At the r2SCAN+rVV10 level, Al2CS (P-3m1) shows a bulk modulus B of 61 GPa.
At the r2SCAN+rVV10 level, BiIn2 (P6_3/mmc) shows a bulk modulus B of 45 GPa.
According to r2SCAN, BiCuSr (P6_3/mmc) has a bulk modulus B of 46 GPa.
According to r2SCAN, La3Ga3Al2SnO14 (P321) has a bulk modulus B of 139 GPa.
At the r2SCAN level, NbO(PO4) (niobium oxyphosphate) (P4/n) shows a bulk modulus B of 60 GPa.
According to r2SCAN, STi4 (P2/c) has a bulk modulus B of 118 GPa.
At the r2SCAN level, delafossite LaCuO2 (R-3m) shows a bulk modulus B of 108 GPa. In experiments on LaCuO2 (R-3m), the bulk modulus is 154 GPa (delafossite, rhombohedral, powder, high-pressure XRD).
At the r2SCAN level, HgPb4 (I4/m) shows a bulk modulus B of 42 GPa.
At the r2SCAN+rVV10 level, Al3Ru2 (I4/mmm) shows a bulk modulus B of 199 GPa.
At the r2SCAN level, BrSTa (F-43m) shows a bulk modulus B of 51 GPa.
At the r2SCAN+rVV10 level, CsKSe3 (Cmc2_1) shows a bulk modulus B of 18 GPa.
At the r2SCAN level, CNbRu3 (Pm-3m) shows a bulk modulus B of 302 GPa.
According to r2SCAN, Co2Pt3 (I4/mmm) has a bulk modulus B of 237 GPa.
According to r2SCAN, ordered Hf0.125Zr0.875 (P-6m2) has a bulk modulus B of 97 GPa.
At the r2SCAN level, Co4MnS8 (F-43m) shows a bulk modulus B of 81 GPa.
At the r2SCAN+rVV10 level, ferroelectric lithium tantalate shows a bulk modulus B of 139 GPa. As measured, it has a bulk modulus of 126.36 GPa (trigonal, 298 K, adiabatic, Hill average of single-crystal elastic constants).
At the r2SCAN level, Ag2HfIn (Fm-3m) shows a bulk modulus B of 120 GPa.
According to r2SCAN, anticotunnite lithium oxide has a bulk modulus B of 81 GPa. As measured, it has a bulk modulus of 188 GPa (anti-cottunite).
At the r2SCAN level, Co5Ir2 (C2/m) shows a bulk modulus B of 226 GPa.
According to r2SCAN+rVV10, zinc rhodium oxide spinel has a bulk modulus B of 207 GPa.
At the r2SCAN level, Zr2Ni2Pd (Immm) shows a bulk modulus B of 158 GPa.
At the r2SCAN+rVV10 level, BiTe4Y5 (Immm) shows a bulk modulus B of 67 GPa.
According to r2SCAN, CIn2Pd2Rh4 (P4/mmm) has a bulk modulus B of 194 GPa.
According to r2SCAN+rVV10, Ag2S (silver sulphide) (Cmcm) has a bulk modulus B of 46 GPa.